Calculated properties

bare (010)-oriented β-Ga2O3 surface, band of the Mo-O stretch of O bonded to Mo (one mode per cell) at the reacting site after the step MoO2Cl2 → MoO2Cl* + Cl*, 1.4 nm² cell | r2SCAN+rVV10 (remark: other bonds also changed, which the equation doesn't show; the product may have lower forms) | mean length of the stretching bonds: 1.671 Å | Cartesian force constant between the bond's two atoms (along the bond): 52.8 eV/Å²
Br/Ge(100) at a coverage of 6.3 nm⁻² (substrate initially bare with p(2×2) buckled dimers), recoil ejection of GeBr from the surface, kick along the outward normal to the group GeBr as a whole, which has 3 Ge-Ge bonds to the surface and whose Ge lies 2.18 Å below the highest atom, 1.28 nm² cell at 0 K | HSE06 on r2SCAN geometries (remark: the same calculation in r2SCAN missed its lab check on differences between elements' cohesive energies) | frozen-atom removal energy (to take neutral GeBr far away with every atom frozen): 4.83 eV
isolated Cu adatom on Au(111) at an A step (square microfacet) | r2SCAN+rVV10 (remark: this method missed its lab check on barriers) | hopping barrier on the upper terrace: 0.104 eV | hopping barrier along the step's foot: 0.587 eV | barrier for descending the step by a hop, from its upper edge: 0.409 eV | Ehrlich-Schwoebel barrier by a hop (descent saddle less terrace saddle): 0.251 eV | barrier for descending the step by exchange, from its upper edge: 0.134 eV | Ehrlich-Schwoebel barrier by exchange (descent saddle less terrace saddle): -0.024 eV
gaseous TiF4(NCMe), name: (acetonitrile)tetrafluorotitanium | ωB97M-V//ωB97X-D3(BJ) (remark: not checked against measurements; the ion may have a lower form) | adiabatic electron affinity (the anion is in loosely held pieces): 1.75 eV
gas-phase reaction Hf(CH3O)(MeCp)2(CH3) + Si(O)(OSiH3)2 → Hf(OSi(OSiH3)2(cyclo[C(CH3)CHCHCHCH]))(CH3O)(MeCp)(CH3), second reactant: a molecular model of a silanone, which is an Si=O; surface modeled: silica | PBE0-D3(BJ)//ωB97X-D3(BJ) (remark: not checked against measurements) | reaction enthalpy at 298 K: -246.4 kJ/mol
amorphous HfO2 sandwiched between TaN(001) electrodes with 4.8 additional O atoms/nm², N atom (bonded to 1 Ta at 1.90 Å and 2 Hf at 2.19 Å; 0.1 Å from the defect's centre; 1.9 Å into the amorphous HfO2 from the electrode's outer plane) at an O vacancy (2.0 Å into the amorphous HfO2 from the electrode's outer plane) in a stack | PBEsol ΔSCF on r2SCAN geometries (remark: atoms' shifts narrowly missed their lab check; one small model of the interface; the stack has a lower, rebuilt form; includes a wider rearrangement of the stack; atoms move off their sites) | core-level N 1s binding-energy shift (relative to the same atom without the defect): -1.45 eV | initial-state part of the N 1s shift (relative to the same atom without the defect): -1.45 eV | final-state (screening) part of the N 1s shift (relative to the same atom without the defect): 0.00 eV
baddeleyite (ZrO2), Ta-vacancy pair (Ta_{Zr}–Va_{O}), charge 0, spin 1/2, on the O site with 4 Zr at a mean 2.21 Å, about C1 symmetry, nucleus: Zr with 7 O at 2.05 to 2.27 Å, 3.42 Å from the atom with the most spin | PBEsol on HSE06 geometries (remark: hardly checked against measurements for such a metal; the isotropic part is numerically unsure by about 3 MHz; the isotropic part lacks core polarization) | isotropic ⁹¹Zr hyperfine coupling a: -7.69 MHz
reaction SiH3CH3* → CH3* + SiH3* on Si-terminated NbSi2(10-12) precovered with 7.8 CH3 per nm², 1.53 nm² cell | harmonic transition-state theory on RPBE//rev-vdW-DF2 (remark: the surface itself rearranges; the barrier may be far too high, as the path may not begin at the reactant's lowest pose; the layer rearranges into a higher form than its reference, and a lower one may exist; may include a further rebuilding of the surface; only an estimate, as no saddle converged; the reactant is unbound in this method, so this means little) | log10 of the forward rate constant in s⁻¹ (200 °C): -14.7 | log10 of the forward rate constant in s⁻¹ (300 °C): -10.4 | log10 of the forward rate constant in s⁻¹ (400 °C): -7.4
H_Nb in Nb(110) (site depth 2.2 Å), H sits at the side of the vacancy, whose formation is included | rev-vdW-DF2 (remark: this method missed its lab check on pure metals; metastable, as a structure with a displaced host atom lies over 1 eV lower) | substitution energy (H taken from gaseous ½ H2, Nb returned to solid Nb): 2.24 eV | segregation energy (from the like site 4.6 Å deep, negative if this site is favored): 0.19 eV
a-HfO2/a-SiO2 between TiN(001) electrodes with 1.7 extra O atoms per nm², Ti atom (bonded to 5 N at 1.99 to 2.16 Å and 1 F at 2.25 Å; bonded to the added F; in the electrode's outer plane against the amorphous HfO2) at F on O's site (2.1 Å into the amorphous HfO2 from the electrode's outer plane) in a stack | DFT-r2SCAN (remark: one small model of the interface; the stack has a lower, rebuilt form) | Bader charge of Ti (ground state): 1.88 e
diffusion of the pair of substitutional Ge and a vacancy on Ru sites in bulk CsCl-type RuAl | RPBE (remark: not checked against measurements) | migration barrier: 2.27 eV
reaction Ru(C6H6)(chd)* → Ru(cyclo[CH2CHCHCHCHCH])(C6H6)* + H* on Ru(10-15) precovered with 5.9 NH per nm², 1.69 nm² cell, chd: 1,3-cyclohexadiene | harmonic transition-state theory on optB88-vdW//rev-vdW-DF2 (remark: the same calculation in rev-vdW-DF2 missed its lab check on clean surfaces' barriers; the layer rearranges into a higher form than its reference, and a lower one may exist; the barrier may be far too high, as the path may not begin at the reactant's lowest pose; the search may have missed a lower arrangement of the layer; DFT didn't follow the whole path; may be too fast, as any rise to the separated fragments isn't counted) | log10 of the forward rate constant in s⁻¹ (200 °C): 1.7 | log10 of the forward rate constant in s⁻¹ (300 °C): 3.6 | log10 of the forward rate constant in s⁻¹ (400 °C): 4.9
amorphous SiO2 capped with amorphous Hf0.5Zr0.5O2, O atom (bonded to 2 Zr at 2.04 to 2.12 Å and 1 Hf at 2.21 Å; 3.5 Å from the defect's centre; 1.3 Å into the amorphous Hf0.5Zr0.5O2 from the interface) at an O vacancy (charge +2; 2.7 Å into the amorphous Hf0.5Zr0.5O2 from the interface) in a stack | DFT-HSE06 (remark: one small model of the interface; includes a wider rearrangement of the stack; atoms move off their sites) | intrinsic-atomic-orbital (IAO) charge of O (ground state): -0.80 e
single Zr atom adsorbed on Ir(100) | r2SCAN+rVV10 | distance to the nearest Ir atom (at its lowest site): 2.61 Å | height above the clean surface's outermost atom (at its lowest site): 1.82 Å | Bader charge (at its lowest site): 1.56 e | magnitude of its Hirshfeld spin moment (at its lowest site): 0.00 μB
gas-phase proton-transfer reaction Nb(CH3O)5 + N2H4 → Nb(NH2NH)(CH3O)4 + CH3OH | PBE0-D3(BJ)//ωB97X-D3(BJ) (remark: the same calculation in ωB97M-V missed its lab check on activation energies; the saddle lies below the separated products) | activation enthalpy at 298 K (from separated reactants, singlet path): 6.9 kJ/mol
the reaction MoBr4* + SiH3* → MoBr3* + SiH3Br* on Si-terminated Mo5Si3(110) | rev-vdW-DF2 (remark: this method puts whole depositions too far uphill) | reaction energy (each species adsorbed separately): -1.19 eV